With r²SCAN, we obtain for FeNi3Pt4 [I4/mmm] a volume dependence of the magnetic moment, ∂ln m/∂ln V of 0.39 and a bulk modulus B of 234 GPa.
With r2SCAN+rVV10, we obtain for NaGaGeTe3 [Cmcm] a minimum Ga–Te interatomic distance of 2.58 Å, a minimum Ge–Te interatomic distance of 3.00 Å and a minimum Na–Te interatomic distance of 3.36 Å.
With r²SCAN, we obtain for Au8In3Ge2 [No. 12] a density of states at the Fermi level with spin-orbit coupling of 0.29 per eV per atom.
With r²SCAN, we obtain for ordered Sn0.5Ge0.5F3 [No. 225] a G of 15.5 GPa, a Young modulus of 42.7 GPa, a Poisson's ratio (μ) of 0.38, a crystal density of 3.45 g/cm^3, a bulk modulus B of 58.4 GPa and an A^U of 13.
With r²SCAN, we obtain for HfCu2Au8 [No. 12] a R at λ = 450 nm of 57 %, a R at λ = 550 nm of 58 %, a R at λ = 633 nm of 65 % and a R at λ = 650 nm of 66 %.
Calculations on BaIn6Sn2 [No. 123] with r²SCAN yield a resistivity × MFP, worst axis of 19.3 ×10⁻¹⁶ Ω m².
With r²SCAN, we obtain for CaSi [No. 63] an average volume per atom of 23.8 A^3/atom.
Calculations on Y3RuGa3 [No. 12] with r²SCAN yield a minimum Ru–Ga interatomic distance of 2.47 Å, a Ga–Ga nearest-neighbor distance of 2.60 Å, a minimum Y–Ga interatomic distance of 2.98 Å and a minimum Y–Ru interatomic distance of 3.02 Å.